LuCN2F (Cmcm); r²SCAN; volume 11.3 Å³ per atom
manganese cobalt arsenide (MnCo5As) (P4/mmm); HSE06; calculated band gap 0.00 eV
RbKCd2As2 (C2/m); HSE12; volume 31.4 Å³ per atom
LaLuPt2 intermetallic (Amm2); GGA-PBEsol; transverse speed of sound in a polycrystal 1.583 km/s; elastic Debye temperature 188.5 K